First-principles data

When Ta3NbSn2S12 [P1] is calculated with HSE06, the calculated minimum direct energy gap is 1.188 eV.
We ran PET-OMAD-S (machine-learned potential) on TlInSn2Bi2 [Cm] and found that its formation enthalpy is 0.02 eV/atom.
When Pd2Al3 [P6_3/mmc, #194] is calculated with PBEsol, the density of states N(E) averaged over approximately EF ± 0.2 eV is 0.409 states/eV per atom.
When Ca2Ir4ZnGa3 [P-4m2, #115] is calculated with PBEsol, the density of states N(E) averaged over approximately EF ± 0.2 eV is 0.344 states/eV per atom.
We ran r2SCAN on Y2Ir6Al [C2/m] and found that its ρ_calc is 14.36 g/cm3, its average nearest-neighbor distance is 2.641 Å, its lattice parameter a is 9.412 Å, its length of lattice vector b is 5.484 Å, its cell parameter along the c axis is 6.260 Å and its angle β between the conventional lattice vectors a and c is 103.5 °.
When HfNb2Ga4 [Immm, #71] is calculated with SG4, the volume per atom is 16.5 Å³ per atom.
When KAlSe2 [I4/mcm] is calculated with PBEsol+D3(BJ), the calculated E_gap is 2.98 eV.
We ran optB88-vdW on manganese (Mn) [P6_3/mmc, #194] (under 10 GPa) and found that its density of states N(E) averaged over approximately EF ± 0.2 eV is 1.296 states/eV per atom.
We ran HSE06 on Ag2B2SSe3 [C2, #5] (C2 ordering, 33% unlike pairs) and found that its ρ_calc is 5.769 g/cm3, its average nearest-neighbor distance is 2.164 Å, its lattice parameter a is 10.69 Å, its length of lattice vector b is 5.599 Å, its cell parameter along the c axis is 10.69 Å and its angle β between the conventional lattice vectors a and c is 114.3 °.
When NbMoWReSe8 [Pmm2, #25] is calculated with LDA, the density of states N(E) averaged over approximately EF ± 0.4 eV is 0.416 states/eV per atom.
When perovskite potassium zinc fluoride is calculated with PBEsol, the calculated minimum direct energy gap is 5.446 eV.
When ZnSnSe3 [R-3] is calculated with PBEsol, the ρ_calc is 5.711 g/cm3, the average nearest-neighbor distance is 2.450 Å, the lattice parameter a is 6.660 Å, the cell parameter along the c axis is 19.12 Å and the mean bond length between the Se site and its 4 nearest neighbours is 2.864 Å.